cubic Ag2O (111) surface (Pn-3m), t_film = 5.4 Å
functional: GGA-PBEsol
computed lowest direct band-gap energy E_dir: 0.729 eV
experimental value: bulk Ag2O (Pn-3m): band gap 1.4 eV (direct, approximate)

monoclinic MoS7TeW3 (Cm), two-dimensional (2D) nanosheet, 2L
functional: PBE+D3(BJ)
hole effective mass mh* harmonically averaged over directions: 1.203 mₑ

rhombohedral MnO3Sn (R3c), Ge incorporated on the Sn sublattice (Ge_Sn), 1/8 substitution
functional: GGA-PBEsol
total spin magnetic moment of the cell: 0.049 Bohr magnetons
maximum local spin moment: 3.915 Bohr magnetons

trigonal S2SeZn3 (P3m1), Bi incorporated on the Se sublattice (Bi_Se) (site 1 of 2), 1/8 substitution
functional: GGA-PBE
remark: doubtful: the moment doesn't fit the electron count, so bands are partly filled on this k-mesh
total spin magnetic moment of the cell: 0.556 Bohr magnetons
maximum local spin moment: 0.094 Bohr magnetons